Simulation summary

We ran r²SCAN on Na3Mn2InSe6 in C2/m and found that its calculated energy gap Eg in the insulating spin channel is 1.71 eV.
When CsUSe2 in R-3m is calculated with r2SCAN+rVV10, the calculated energy gap Eg in the insulating spin channel is 2.71 eV.
When Ba20Ga5Rh7O44 in Pm is calculated with r²SCAN, the calculated energy gap Eg in the insulating spin channel is 2.55 eV.
When TlMn3Se5 in C2/m is calculated with r²SCAN, the calculated energy gap Eg in the insulating spin channel is 1.32 eV.
When Rb4KZn3F12 in Im-3m is calculated with r²SCAN, the calculated energy gap Eg in the insulating spin channel is 6.07 eV.
We ran r²SCAN on CaMgPuN3 in P21/m and found that its calculated energy gap Eg in the insulating spin channel is 2.33 eV.
We ran r²SCAN on Ba2CmReO6 in Fm-3m and found that its calculated energy gap Eg in the insulating spin channel is 1.65 eV.
We ran r2SCAN+U on Sr2Ca2CoFe3O12 in Pm and found that its calculated energy gap Eg in the insulating spin channel is 0.73 eV.
We ran r²SCAN on Ho6BiO12 in R-3 (remark: 4f levels left out) and found that its calculated energy gap Eg in the insulating spin channel is 2.86 eV.
We ran r²SCAN on BaSrBiMgO6 in F-43m and found that its calculated energy gap Eg in the insulating spin channel is 2.26 eV.
When AgCrPuO6 in P-31c is calculated with r2SCAN+U, the calculated energy gap Eg in the insulating spin channel is 1.92 eV.
When K4CaPu3O8 in R-3m is calculated with r2SCAN+U, the calculated energy gap Eg in the insulating spin channel is 4.60 eV.
When Ag7MgF12 in R-3 is calculated with r²SCAN, the calculated energy gap Eg in the insulating spin channel is 2.24 eV.
When Na3Cd3RuO8 in R-3m is calculated with r²SCAN, the calculated energy gap Eg in the insulating spin channel is 1.02 eV.
We ran r²SCAN on Pu3PO3 in R-3 and found that its calculated energy gap Eg in the insulating spin channel is 1.68 eV.
When Ag2BrClF in C2/m is calculated with r2SCAN+rVV10, the calculated energy gap Eg in the insulating spin channel is 2.69 eV.
We ran r²SCAN on SrRhO3 in Cmcm and found that its calculated energy gap Eg in the insulating spin channel is 1.87 eV.
We ran r²SCAN on Rb5Pu2F12 in C2/m and found that its calculated energy gap Eg in the insulating spin channel is 5.96 eV.
We ran r²SCAN on Fe3Co3Si2 in R3m and found that its calculated energy gap Eg in the insulating spin channel is 0.50 eV.
When Ba10CuRu4O20 in I4/m is calculated with r²SCAN, the calculated energy gap Eg in the insulating spin channel is 1.44 eV.
When Cs2U2ZrSe6 in C2/m is calculated with r2SCAN+rVV10, the calculated energy gap Eg in the insulating spin channel is 2.28 eV.
When Ag3CrO6 in Cmc21 is calculated with r²SCAN, the calculated energy gap Eg in the insulating spin channel is 0.80 eV.
We ran r2SCAN+U on ordered Sr2.5Ca1.5Co3FeO12 in P1 and found that its calculated energy gap Eg in the insulating spin channel is 0.85 eV.
We ran r2SCAN+U on Ba2NiNbO6 in Fm-3m and found that its calculated energy gap Eg in the insulating spin channel is 3.11 eV.
We ran r²SCAN on ZnMn4S8 in F-43m and found that its calculated energy gap Eg in the insulating spin channel is 1.04 eV.
When Ag2MnAlTe4 in I-4 is calculated with r2SCAN+rVV10, the calculated energy gap Eg in the insulating spin channel is 1.84 eV.
We ran r²SCAN on Mn2ScZrS6 in R3 and found that its calculated energy gap Eg in the insulating spin channel is 1.72 eV.
We ran r²SCAN on Y2CmN3 in P-3m1 and found that its calculated energy gap Eg in the insulating spin channel is 1.13 eV.
We ran r²SCAN on Np2AsON in P3m1 and found that its calculated energy gap Eg in the insulating spin channel is 1.23 eV.
When Mn4O7F in C2 is calculated with r2SCAN+U, the calculated energy gap Eg in the insulating spin channel is 2.89 eV.
When Cs2NaNiCl6 in P-3m1 is calculated with r2SCAN+U+rVV10, the calculated energy gap Eg in the insulating spin channel is 2.86 eV.
When Na3PaPu2Se6 in C2/m is calculated with r2SCAN+rVV10, the calculated energy gap Eg in the insulating spin channel is 3.05 eV.